Computed values

formula  case  theory  remark  core-level C 1s binding-energy shift (relative to C bonded to 2 C and S in gaseous PhSH) [eV]  initial-state part of the C 1s shift (relative to C bonded to 2 C and S in gaseous PhSH) [eV]  final-state (screening) part of the C 1s shift (relative to C bonded to 2 C and S in gaseous PhSH) [eV]
α-cristobalite SiO2(101) with 4.9 Q³ silanols/nm²  C atom (in a molecule with no bond to the surface; bonded to 2 C and S) of intact adsorbed PhSH, surface coverage 0.61 nm⁻²  r²SCAN ΔSCF on r²SCAN+rVV10 geometries  not checked against measurements  0.01  0.64  -0.63